Computed values

Calculations on FePd6Zr (P4/mmm) with r²SCAN yield an absorption of a small sphere in water (400 to 700 nm) of 8.9 μm²/μm³ and an absorption of a small sphere in water (700 to 1350 nm) of 3.3 μm²/μm³.

With r²SCAN, we obtain for GePZr4 (P4/mcc) an absorption of a small sphere in water (400 to 700 nm) of 14 μm²/μm³ and an absorption of a small sphere in water (700 to 1350 nm) of 4.3 μm²/μm³.

Calculations on HfInNZr2 (P4/mmm) with r²SCAN yield an absorption of a small sphere in water (400 to 700 nm) of 10 μm²/μm³ and an absorption of a small sphere in water (700 to 1350 nm) of 6.0 μm²/μm³.

Calculations on Ba2Mg3ScSn4 (P-4m2) with r²SCAN yield an absorption of a small sphere in water (400 to 700 nm) of 15 μm²/μm³ and an absorption of a small sphere in water (700 to 1350 nm) of 7.7 μm²/μm³.

Calculations on AgCu2NiSc4 (R-3m) with r²SCAN yield an absorption of a small sphere in water (400 to 700 nm) of 25 μm²/μm³ and an absorption of a small sphere in water (700 to 1350 nm) of 9.6 μm²/μm³.

With r²SCAN, we obtain for RbMo3Se3 (P63/m) an absorption of a small sphere in water (400 to 700 nm) of 5.6 μm²/μm³ and an absorption of a small sphere in water (700 to 1350 nm) of 0.99 μm²/μm³.

With r²SCAN, we obtain for Ge4Ni3Rh (Pm) an absorption of a small sphere in water (400 to 700 nm) of 13 μm²/μm³ and an absorption of a small sphere in water (700 to 1350 nm) of 4.7 μm²/μm³.

Calculations on Al3PtSn2Y3 (P-62m) with r²SCAN yield an absorption of a small sphere in water (400 to 700 nm) of 11 μm²/μm³ and an absorption of a small sphere in water (700 to 1350 nm) of 4.3 μm²/μm³.

With r²SCAN, we obtain for Mg2ZnAl (Amm2) an absorption of a small sphere in water (400 to 700 nm) of 6.2 μm²/μm³ and an absorption of a small sphere in water (700 to 1350 nm) of 2.3 μm²/μm³.

Calculations on Ca2YCu (P4mm) with r²SCAN yield an absorption of a small sphere in water (400 to 700 nm) of 42 μm²/μm³ and an absorption of a small sphere in water (700 to 1350 nm) of 7.2 μm²/μm³.

With r²SCAN, we obtain for MgPdCu4 (F-43m) an absorption of a small sphere in water (400 to 700 nm) of 18 μm²/μm³ and an absorption of a small sphere in water (700 to 1350 nm) of 4.4 μm²/μm³.

With r²SCAN, we obtain for Co3B (Pnma) an absorption of a small sphere in water (400 to 700 nm) of 14 μm²/μm³ and an absorption of a small sphere in water (700 to 1350 nm) of 4.0 μm²/μm³.